compound; space group; functional; principal EFG component Vzz at the Mn site [×10²¹ V/m²]; EFG asymmetry parameter η at the Mn site; size of the Mn NMR quadrupolar coupling CQ [MHz]; highest-frequency Mn NQR line [MHz]
MnP3O9; P212121; r2SCAN+U; -5.39; 0.29; 43.0; 12.7